## Ti3C2Si in P63/mmc
HISS results
density of states within about 0.4 eV of the Fermi energy: 0.246 states/eV per atom

## yttrium zirconium arsenide YZrAs in I4/mmm
r²SCAN results
density of states within about 0.4 eV of the Fermi energy: 0.812 states/eV per atom

## Ti2InN in P63/mmc, Co substituting for Ti, 1 in 16
r²SCAN results
density of states within about 0.4 eV of the Fermi energy: 0.471 states/eV per atom
spin polarization near the Fermi level: 2.01 %
net magnetic moment of the simulation cell (spin only): 3.081 Bohr magnetons
largest on-site spin moment: 1.832 Bohr magnetons

## Sc-V-Fe compound ScVFe4 in F-43m, point defect W(Sc), 1/4 substitution
PBEsol results
remark: doubtful
density of states within about 0.4 eV of the Fermi energy: 1.279 states/eV per atom
spin polarization near the Fermi level: -10.88 %
net magnetic moment of the simulation cell (spin only): 14.47 Bohr magnetons
largest on-site spin moment: 1.498 Bohr magnetons

## Nb2Co3Cu in R-3m
OFR2 results
density of states within about 0.4 eV of the Fermi energy: 1.421 states/eV per atom

## Ru-Ni-Ag compound Ru2NiAg in Cmmm, point defect Cu(Ag), 1/9 substitution
HSE06 results
density of states within about 0.4 eV of the Fermi energy: 0.788 states/eV per atom

## Zr2Ti2CrN5 in I4/mmm
HLE17 results
density of states within about 0.4 eV of the Fermi energy: 0.401 states/eV per atom
spin polarization near the Fermi level: 13.21 %
largest on-site spin moment: 3.487 Bohr magnetons

## zirconium tantalum aluminum carbide ZrTa3Al2C2 in P3m1, point defect Al(i)^{0}, 32 atoms per supercell
rev-vdW-DF2 results
density of states within about 0.4 eV of the Fermi energy: 0.304 states/eV per atom

## Ti-Ag-Cu-Al compound TiAgCuAl9 in P4mm, point defect Va(Al)^{0} (next to 2 Ag, 8 Al and 2 Cu), 24 atoms per supercell
r2SCAN+SOC results
density of states within about 0.4 eV of the Fermi energy: 0.395 states/eV per atom

## Y2BiO2 in I4/mmm, Hf substituting for Y, 10% Hf
r²SCAN results
density of states within about 0.4 eV of the Fermi energy: 0.126 states/eV per atom

## L12 CoPt3, point defect Hf(Pt), 1/24 substitution
r²SCAN results
density of states within about 0.4 eV of the Fermi energy: 0.732 states/eV per atom
spin polarization near the Fermi level: -24.46 %
largest on-site spin moment: 2.266 Bohr magnetons

## strontium rhodium boride Sr3Rh8B6 in Fmmm, point defect Ga(B) (5-fold site), 1/12 substitution
PBEsol results
density of states within about 0.4 eV of the Fermi energy: 0.282 states/eV per atom

## B2 PdCu
r2SCAN+D3(BJ) results
density of states within about 0.4 eV of the Fermi energy: 0.998 states/eV per atom

## Ru4Pt3 in I4/mmm, neutral Pt-on-Ru antisite (site 2 of 2), 35-atom cell
HSE06 results
density of states within about 0.4 eV of the Fermi energy: 0.683 states/eV per atom

## Mn5Si3-type Zr5Si3, point defect Bi(Zr) (8-fold site), dopant: Bi, 3.33%
HSE06 results
density of states within about 0.4 eV of the Fermi energy: 0.417 states/eV per atom

## hafnium aluminum germanide Hf2AlGe4 in P-4m2, point defect Zn(Al), dopant: Zn, 12.5%
r2SCAN+SOC results
density of states within about 0.4 eV of the Fermi energy: 0.263 states/eV per atom

## PdCuSn2 in P-3m1, neutral Sn-on-Cu antisite, 36-atom cell
HSE06 results
density of states within about 0.4 eV of the Fermi energy: 0.289 states/eV per atom

## V10Si6C in P-31m, point defect Nb(V) (site 3 of 3), 1/20 substitution
r²SCAN results
density of states within about 0.4 eV of the Fermi energy: 0.646 states/eV per atom

## Y-Ag-Zn-Ga compound Y2AgZn3Ga4 in P-4m2, point defect In(Zn) (4-fold site), 1/12 substitution
r2SCAN+D3(BJ) results
density of states within about 0.4 eV of the Fermi energy: 0.300 states/eV per atom

## iron boride Fe2B in I4/mcm, point defect Mo(Fe), 1/16 substitution
HSE06 results
density of states within about 0.4 eV of the Fermi energy: 0.284 states/eV per atom
spin polarization near the Fermi level: -26.50 %
net magnetic moment of the simulation cell (spin only): 40.27 Bohr magnetons
largest on-site spin moment: 2.999 Bohr magnetons

## copper tin oxide Cu6SnO8 in Fm-3m
HSE12s results
remark: doubtful: the run may have ended in a false, metastable or unconverged electronic or spin state
density of states within about 0.4 eV of the Fermi energy: 0.330 states/eV per atom

## Ti-Co-Al compound Ti3CoAl8 in P2/m, point defect Va(Al)^{0} (site 4 of 5), 24 atoms per supercell
LDA results
density of states within about 0.4 eV of the Fermi energy: 0.608 states/eV per atom

## copper nickel zinc silicide CuNiZn2Si in P2/m
r²SCAN results
remark: doubtful
density of states within about 0.4 eV of the Fermi energy: 0.244 states/eV per atom

## Zr-Mn-Al-Sn compound ZrMn6AlSn5 in P-6m2, point defect Al(Sn)^{0} (site 3 of 4), 39 atoms per supercell
PBEsol results
density of states within about 0.4 eV of the Fermi energy: 0.664 states/eV per atom
spin polarization near the Fermi level: 7.17 %
largest on-site spin moment: 2.228 Bohr magnetons